r²SCAN+rVV10 predicts that C11H23FeN2SSi2 [P-1] has an elastic stiffness C45 of -0.3 GPa, an elastic stiffness C46 of 1.8 GPa and an elastic stiffness C56 of 0.7 GPa.